DFT results

## yttrium orthoaluminate (YAlO$_{3}$) in Imma
DFT (LDA) results
hole effective mass (harmonic mean over directions): 0.989 m_e

## ordered In$_{0.25}$Ga$_{0.75}$S in P3m1
PBE+D3(BJ) results
formation energy: -0.68 eV atom⁻¹

## Zr2TaNb2N5 in Imm2
DFT (r2SCAN) results
a: 3.162 Å
unit-cell edge length b: 4.454 Å
c: 15.97 Å
density ρ: 9.145 g cm⁻³
average nearest-neighbor distance: 2.215 Å
min. N–1NN distance: 2.174 Å

## SnSi$_{5}$C$_{6}$ in Cm, uniaxial [001] strain of +0.75%
SevenNet-l3i5 (machine-learned potential) results
strain energy per atom: 0.792 meV atom⁻¹
applied uniaxial stress (σ > 0 for tension): 2.966 GPa